Within transition-state theory on optB88-vdW//r2SCAN+rVV10, the reaction O-H* + SiMe2(nOct)(NMe2) → O-SiMe2(nOct)* + HNMe2 (SiMe2(nOct)(NMe2) = (dimethylamino)dimethyl(octyl)silane) on methylated amorphous SiO₂ with 2.8 Si-CH₃/nm² and 1.4 OH/nm² (model of SiOCH) (2.90 nm² slab cell, gas phase at 10 Pa) (remark: not checked against measurements; one patch of a glass that a learned potential made; the slab may have a lower form) is found to have a log10 k in s⁻¹ for the product desorption step at 250 °C of 12.1.

one F atom replacing one Si atom 1.9 Å under the Si-terminated (011) face of PtSi (lattice parameters b < a < c) was studied in rev-vdW-DF2 (remark: metastable, as a structure with a displaced host atom lies over 1 eV lower), where its vertical offset of F above the highest atoms of the clean substrate equals -2.13 angstrom, its off-center displacement of F equals 0.76 angstrom, its minimum F–Pt interatomic distance equals 2.29 angstrom, its Bader charge of the fluorine atom equals -0.68 e and its maximum atomic displacement d_max in the host equals 0.53 angstrom.

the reaction CF3C(O)CC(CF3)O* → CC(CF3)O* + CF3CO* on Ir(111) was studied in r2SCAN+rVV10//rev-vdW-DF2 (remark: not checked against measurements), where its reaction energy for separately adsorbed reactants and products equals -0.28 eV.

Within r2SCAN-D4//ωB97X-D3(BJ), gaseous Rh(NH2)2 (name: diamidorhodium) (remark: not checked against measurements) is found to have a vertical IP of 7.67 eV and a VEA of 1.07 eV.

Within harmonic transition-state theory on rev-vdW-DF2, Me-amd loss from adsorbed Al(Me-amd)I2, giving AlI₂* + Me-amd*, on Al/Ir-terminated IrAl(110) (Me-amd: N,N'-dimethylacetamidinate) (remark: this method missed its lab check on barriers; an adsorbate has partly split) is found to have a log10(kf/s⁻¹) at 200 °C of 10.0, a log10(kf/s⁻¹) at 300 °C of 10.5 and a log10(kf/s⁻¹) at 400 °C of 10.9.

Within DFT-r2SCAN, Se on N's site at the I2 stacking fault on (0001) in GaN in P63mc (charge +1) is found to have a QTAIM charge of Se in the site adjacent to the fault plane of -0.91 e, a nearest-neighbour distance of Se at the site closest to the fault plane of 2.313 angstrom, a Bader charge of Se far from the fault of -0.93 e and a nearest-neighbor distance of Se far from the fault of 2.317 angstrom.

Within DFT-r2SCAN, the F_O defect in amorphous InGaZnO₄ with a low mass density of 5.24 g cm⁻³ (O site originally coordinated by Zn (2.00 Å) and two In (2.04 and 2.05 Å)) (remark: a learned potential made the glass; not checked against measurements; one site in one model; in a larger cell the conduction band may take its electrons) is found to have a (+/−) defect level below the bottom of the conduction band of -0.71 eV.

Within scalar-relativistic r2SCAN, a two-atom system of uncharged Ni and Pd in free space (for the lowest state found, signed by the polarity of the palladium end) is found to have a dipole moment at R = 1.3 Å of 1.43 D, a dipole moment at R = 1.4 Å of 1.09 D, a dipole moment at R = 1.5 Å of 0.45 D, a dipole moment at R = 1.6 Å of 0.46 D, a dipole moment at R = 1.8 Å of 0.37 D and a dipole moment at R = 2 Å of 0.27 D.

Within binary-encounter-Bethe (BEB) theory on Hartree-Fock orbitals with an ωB97M-V threshold, gaseous GeH2(SMe2) (name: (dimethyl sulfide)dihydridogermanium) (remark: not checked against measurements) is found to have a Maxwellian-averaged ionization rate coefficient at an electron temperature of 2 eV of 1e-15 m³/s, a Maxwellian-averaged ionization rate coefficient at an electron temperature of 3 eV of 5.7e-15 m³/s, a Maxwellian-averaged ionization rate coefficient at an electron temperature of 5 eV of 2.8e-14 m³/s and a Maxwellian-averaged ionization rate coefficient at an electron temperature of 10 eV of 1.2e-13 m³/s.

the first transition state in the aqueous oxidation of the Si-Ge bond of Si(SiH3)2(OH)-GeH3 (a cluster model of SiGe) by H2O2 (3 further explicit waters, etchant at 1 mol/L, multistep oxidation; at this point: Si-O forms and H transfer) was studied in ωB97M-V/SMD//B3LYP-D4, where its Si-Ge WBO (bond to leaving group) equals 0.77, its q_IAO(central Si) equals 0.68 e, its leaving-germanium IAO charge equals 0.02 e and its Si-O Wiberg bond order (forming bond) equals 0.32.

The reaction PH3(g) + H* → PH2* + H2(g) (exchange with a surface group; the two bonds swap partners) at a surface Si atom on H-covered Si(001)-2×1, with one Ge atom just under the site (2.36 nm² cell) was studied in transition-state theory on rev-vdW-DF2//r2SCAN+rVV10 (remark: not checked against measurements), where its log₁₀ of the rate of crossing the barrier from the gas, per free site, in s⁻¹, at p = 1 Torr and T = 400 °C equals -10.7, its log₁₀ of the rate of crossing the barrier from the gas, per free site, in s⁻¹, at p = 1 Torr and T = 600 °C equals -7.5, its log₁₀ of the rate of crossing the barrier from the gas, per free site, in s⁻¹, at p = 1 Torr and T = 800 °C equals -5.5 and its log₁₀ of the rate of crossing the barrier from the gas, per free site, in s⁻¹, at p = 1 Torr and T = 1000 °C equals -4.0.

Within DFT-r2SCAN, one impact of a neutral 5 eV F atom on m-HfO₂(-111) fluorinated to 18.3 F atoms/nm² (incident along the normal, on a line that passes 1.14 Å from F 1.0 Å above the top and 1.30 Å from Hf 0.5 Å below the top, slab at 0 K, at the moment of the greatest force on the projectile) (remark: not checked against measurements; one trajectory, not a mean) is found to have a potential energy U, with U = 0 for the slab at rest and the projectile infinitely far away of 1.18 eV.